At the LDA on r2SCAN+rVV10 geometries level, a free-standing (001) slab of antipolar orthorhombic (Pbca) ZrO2 with 6 cation layers (indexed on a 10.1 × 5.3 × 5.1 Å cell, bare, doped with 1 Ti for Zr per 53 Å² cell, dopants in the second cation layer) (remark: not checked against measurements; includes a lasting rearrangement of the host) shows an E_sol (from rutile TiO2, releasing m-ZrO2) of 0.356 eV per Ti and a doping-induced change in the vacuum level difference (dopant-side surface minus opposite surface) of 0.66 eV.